ωB97M(2)//PBE0-D3(BJ) predicts that the gas-phase reaction BCl2(iPr-amd) → BCl2 + iPr-amd (iPr-amd: N,N'-diisopropylacetamidinato) (remark: not checked against measurements) has a bond dissociation enthalpy at 298 K of 532.6 kJ/mol.
PBE0-D3(BJ) gives the gas-phase reaction SiCl2(OMe2) → SiCl2 + Me2O (remark: not checked against measurements) a bond dissociation enthalpy at 298 K of 65.1 kJ/mol and a reaction entropy at 298 K and 1 bar of 150 J/(mol K).
CCSD(T)//PBE0-D3(BJ) predicts that the gas-phase reaction SnH3I → SnH2I + H has a bond dissociation enthalpy at 298 K of 307.9 kJ/mol.
ωB97M(2)//PBE0-D3(BJ) predicts that the gas-phase reaction TiCl2(NMe2)2 → TiCl(NMe2)2 + Cl has a bond dissociation enthalpy at 298 K of 450.0 kJ/mol.
ωB97M(2)//PBE0-D3(BJ) gives the gas-phase reaction GeMe3(NHEt) → GeMe3 + NHEt (remark: not checked against measurements) a bond dissociation enthalpy at 298 K of 350.0 kJ/mol.
ωB97M-V//PBE0-D3(BJ) predicts that the gas-phase reaction Ni(CO)3(py) → Ni(CO)2(py) + CO (py: pyridine) (remark: this method missed its lab check; unsure, as CCSD(T) disagrees) has a bond dissociation enthalpy at 298 K of 90.1 kJ/mol, a Gibbs energy of reaction at 298 K and 1 bar of 49 kJ/mol, a Gibbs energy of reaction at 500 K and 1 bar of 21 kJ/mol and a Gibbs energy of reaction at 700 K and 1 bar of -8 kJ/mol.
CCSD(T)//PBE0-D3(BJ) predicts that the gas-phase reaction HfCl2(NMe2)2 → HfCl(NMe2)2 + Cl (remark: not checked against measurements) has a bond dissociation enthalpy at 298 K of 525.5 kJ/mol.
PBE0-D3(BJ) gives the gas-phase reaction AuMe(C2H4) → AuMe + C2H4 (remark: this method missed its lab check) a bond dissociation enthalpy at 298 K of 118.7 kJ/mol and a reaction entropy at 298 K and 1 bar of 134 J/(mol K).
ωB97M-V//PBE0-D3(BJ) predicts that the gas-phase reaction Si(NMe2)(OMe)3 → Si(NMe2)(OMe)2 + OMe (remark: not checked against measurements) has a bond dissociation enthalpy at 298 K of 513.3 kJ/mol, a Gibbs energy of reaction at 298 K and 1 bar of 460 kJ/mol, a Gibbs energy of reaction at 500 K and 1 bar of 422 kJ/mol and a Gibbs energy of reaction at 700 K and 1 bar of 384 kJ/mol.
PBE0-D3(BJ) gives the gas-phase reaction In(nBu)Cl2 → InCl2 + nBu (remark: not checked against measurements) a bond dissociation enthalpy at 298 K of 240.4 kJ/mol and a reaction entropy at 298 K and 1 bar of 185 J/(mol K).
ωB97M(2)//PBE0-D3(BJ) gives the gas-phase reaction WCl5(AsH3) → WCl5 + AsH3 (remark: this method missed its lab check; spin-orbit coupling is treated only roughly) a bond dissociation enthalpy at 298 K of 55.7 kJ/mol.
r²SCAN-D4//PBE0-D3(BJ) predicts that the gas-phase reaction SbH2 → SbH + H has a bond dissociation enthalpy at 298 K of 257.3 kJ/mol.
r²SCAN-D4//PBE0-D3(BJ) gives the gas-phase reaction Ti(allyl)Cl3 → TiCl3 + allyl (remark: not checked against measurements) a bond dissociation enthalpy at 298 K of 179.1 kJ/mol.
ωB97M-V//PBE0-D3(BJ) predicts that the gas-phase reaction ZrEt(NMe2)3 → ZrEt(NMe2)2 + NMe2 (remark: not checked against measurements) has a bond dissociation enthalpy at 298 K of 380.8 kJ/mol, a Gibbs energy of reaction at 298 K and 1 bar of 324 kJ/mol, a Gibbs energy of reaction at 500 K and 1 bar of 284 kJ/mol and a Gibbs energy of reaction at 700 K and 1 bar of 245 kJ/mol.
PBE0-D3(BJ) gives the gas-phase reaction BH3(CO) → BH3 + CO (remark: this method missed its lab check) a bond dissociation enthalpy at 298 K of 145.2 kJ/mol and a reaction entropy at 298 K and 1 bar of 136 J/(mol K).
ωB97M-V//PBE0-D3(BJ) predicts that the gas-phase reaction Ni(CO)3 → Ni(CO)2 + CO (remark: this method missed its lab check) has a bond dissociation enthalpy at 298 K of 125.1 kJ/mol, a Gibbs energy of reaction at 298 K and 1 bar of 80 kJ/mol, a Gibbs energy of reaction at 500 K and 1 bar of 48 kJ/mol and a Gibbs energy of reaction at 700 K and 1 bar of 17 kJ/mol.
PBE0-D3(BJ) predicts that the gas-phase reaction Y(OEt)3 → Y(OEt)2 + OEt (remark: not checked against measurements) has a bond dissociation enthalpy at 298 K of 430.7 kJ/mol and a reaction entropy at 298 K and 1 bar of 159 J/(mol K).
r²SCAN-D4//PBE0-D3(BJ) gives the gas-phase reaction GeH3(NHtBu) → GeH3 + NHtBu (remark: not checked against measurements) a bond dissociation enthalpy at 298 K of 296.8 kJ/mol.
CCSD(T)//PBE0-D3(BJ) gives the gas-phase reaction MoO2(NH2)2 → MoO2(NH2) + NH2 (remark: not checked against measurements) a bond dissociation enthalpy at 298 K of 365.2 kJ/mol.
CCSD(T)//PBE0-D3(BJ) predicts that the gas-phase reaction BCl2(Me-amd) → BCl(Me-amd) + Cl (Me-amd: N,N'-dimethylacetamidinato) (remark: not checked against measurements) has a bond dissociation enthalpy at 298 K of 429.6 kJ/mol.
ωB97M(2)//PBE0-D3(BJ) predicts that the gas-phase reaction GeMe(OMe)3 → GeMe(OMe)2 + OMe (remark: not checked against measurements) has a bond dissociation enthalpy at 298 K of 392.8 kJ/mol.
ωB97M(2)//PBE0-D3(BJ) gives the gas-phase reaction BMe2(hmds) → BMe2 + hmds (hmds: bis(trimethylsilyl)amido) (remark: not checked against measurements) a bond dissociation enthalpy at 298 K of 542.7 kJ/mol.
ωB97M(2)//PBE0-D3(BJ) gives the gas-phase reaction ZnCl(iPr-amd) → ZnCl + iPr-amd (iPr-amd: N,N'-diisopropylacetamidinato) (remark: not checked against measurements) a bond dissociation enthalpy at 298 K of 379.7 kJ/mol.
r²SCAN-D4//PBE0-D3(BJ) gives the gas-phase reaction ScEtCl2 → ScCl2 + Et (remark: not checked against measurements) a bond dissociation enthalpy at 298 K of 264.9 kJ/mol.